compound	space group	theory	remark	result
tetragonal MoHf<sub>7</sub>	P4/mmm, tetragonal	PBEsol	-	density of states within about 0.2 eV of the Fermi level 1.523 states/eV per atom
trigonal BiInCuNi<sub>3</sub>	P3m1, trigonal	PBEsol	-	density of states within about 0.2 eV of the Fermi level 0.479 states/eV per atom
tetragonal Ag<sub>2</sub>F<sub>3</sub>	P4/mmm, tetragonal	MGGAC	-	density of states within about 0.2 eV of the Fermi level 0.391 states/eV per atom
CoCu4Ag4	I4/mmm	HSE06	not the ground state	density of states within about 0.2 eV of the Fermi level 0.230 states/eV per atom; spin polarisation near the Fermi level -6.59 %; largest spin moment on one atom 2.043 μB